First-principles data

formula; symmetry; system; method; strain energy [meV/atom]; stress along the uniaxial loading direction (positive for tension) [GPa]
lithium zinc phosphate; I-4; -0.5% strain applied along the [100] axis; optB88-vdW+U; 0.076; -0.277